Simulation summary

## tetragonal MoSi2 in I4/mmm, tetragonal, decohesion between adjacent (101) planes, C11b-type, Si/Si cleavage, interplanar distance 0.98 Å at the cut
r²SCAN results
normal traction Tn at rigid opening δ = 0.15 Å: 20.8 GPa
normal traction Tn at rigid opening δ = 0.3 Å: 33.0 GPa
normal traction Tn at rigid opening δ = 0.45 Å: 38.4 GPa
normal traction Tn at rigid opening δ = 0.56 Å: 39.3 GPa
normal traction Tn at rigid opening δ = 0.6 Å: 39.2 GPa
normal traction Tn at rigid opening δ = 0.8 Å: 36.0 GPa

## cubic Si in Fd-3m, cubic, decohesion at a (111) layer of nitrogen atoms substituting for silicon, N areal density 1.95 nm⁻², i.e. 1 per 4 in-plane primitive cells, uncharged cell, interlayer spacing 2.36 Å at the cut
r²SCAN results
normal traction Tn at rigid opening δ = 0.25 Å: 20.1 GPa
normal traction Tn at rigid opening δ = 0.45 Å: 23.9 GPa
normal traction Tn at rigid opening δ = 0.49 Å: 24.0 GPa
normal traction Tn at rigid opening δ = 0.65 Å: 22.8 GPa
normal traction Tn at rigid opening δ = 0.9 Å: 18.4 GPa
normal traction Tn at rigid opening δ = 1.4 Å: 11.6 GPa

## AlN in P63mc, cleavage through a sheet of Be on Al sites in the (10-10) plane, wurtzite structure, 1.62 Be per nm² or 1 per 4 primitive cells of the plane, neutral cell, cut between atomic planes 1.79 Å apart, with Al and N outermost on both sides
r²SCAN results
normal traction Tn at rigid opening δ = 0.25 Å: 37.3 GPa
normal traction Tn at rigid opening δ = 0.45 Å: 43.3 GPa
normal traction Tn at rigid opening δ = 0.65 Å: 40.9 GPa
normal traction Tn at rigid opening δ = 0.9 Å: 33.6 GPa
normal traction Tn at rigid opening δ = 1.4 Å: 18.6 GPa
normal traction Tn at rigid opening δ = 2.2 Å: 5.92 GPa

## cubic Ru in Fm-3m, cubic, decohesion between adjacent (111) planes, cleaved between atomic layers spaced 2.19 Å apart
r²SCAN results
normal traction Tn at rigid opening δ = 1.05 Å: 27.6 GPa
normal traction Tn at rigid opening δ = 1.4 Å: 18.6 GPa
normal traction Tn at rigid opening δ = 1.9 Å: 9.54 GPa
normal traction Tn at rigid opening δ = 2.6 Å: 3.48 GPa
normal traction Tn at rigid opening δ = 3.6 Å: 0.87 GPa

## cubic Al in Fm-3m, cubic, (111) cleavage with H occupying interstitial sites on the fracture plane, H areal density 1.61 nm⁻², i.e. 1 per 9 in-plane primitive cells, uncharged cell, interlayer spacing 2.30 Å at the cut
r²SCAN results
normal traction Tn at rigid opening δ = 0.25 Å: 10.3 GPa
normal traction Tn at rigid opening δ = 0.45 Å: 12.6 GPa
normal traction Tn at rigid opening δ = 0.65 Å: 11.8 GPa
normal traction Tn at rigid opening δ = 0.9 Å: 9.46 GPa
normal traction Tn at rigid opening δ = 1.4 Å: 5.40 GPa
normal traction Tn at rigid opening δ = 2.2 Å: 2.33 GPa

## cubic Fe in Im-3m, cubic, decohesion between adjacent (110) planes, cleaved between atomic layers spaced 1.97 Å apart
PBEsol results
normal traction Tn at rigid opening δ = 0.15 Å: 21.3 GPa
normal traction Tn at rigid opening δ = 0.3 Å: 33.3 GPa
normal traction Tn at rigid opening δ = 0.45 Å: 39.0 GPa
normal traction Tn at rigid opening δ = 0.6 Å: 40.1 GPa
normal traction Tn at rigid opening δ = 0.8 Å: 37.1 GPa
normal traction Tn at rigid opening δ = 1.05 Å: 30.5 GPa

## HfO2 in P21/c, cleavage on the (001) plane, baddeleyite structure, axes a < b < c, β = 100°, cut between atomic planes 0.21 Å apart, with O outermost on both sides
r²SCAN results
normal traction Tn at rigid opening δ = 0.15 Å: 23.0 GPa
normal traction Tn at rigid opening δ = 0.3 Å: 34.3 GPa
normal traction Tn at rigid opening δ = 0.45 Å: 38.1 GPa
normal traction Tn at rigid opening δ = 0.49 Å: 38.2 GPa
normal traction Tn at rigid opening δ = 0.6 Å: 37.3 GPa
normal traction Tn at rigid opening δ = 0.8 Å: 32.7 GPa

## tetragonal WSi2 in I4/mmm, tetragonal, decohesion between adjacent (103) planes, C11b phase, cleavage at an interlayer spacing of 2.00 Å, mixed W/Si termination on both faces
r²SCAN results
normal traction Tn at rigid opening δ = 1.05 Å: 30.1 GPa
normal traction Tn at rigid opening δ = 1.4 Å: 15.3 GPa
normal traction Tn at rigid opening δ = 1.9 Å: 5.49 GPa
normal traction Tn at rigid opening δ = 2.6 Å: 1.96 GPa
normal traction Tn at rigid opening δ = 3.6 Å: 0.59 GPa